Simulation summary

HSE06 predicts that Sr substituting for Al in aluminum nitride (AlN) (charge +1, spin 1, about Cs symmetry, nucleus: N with 4 Al at 1.86 to 1.91 Å, 2.77 Å from the atom with the most spin, mean of 2 alike) has a principal ¹⁴N hyperfine value (smallest in size) of 0.54 MHz, a principal ¹⁴N hyperfine value (middle in size) of 0.54 MHz, a principal ¹⁴N hyperfine value (largest in size) of 5.51 MHz and a core-polarization part of the isotropic ¹⁴N hyperfine coupling of -1.56 MHz.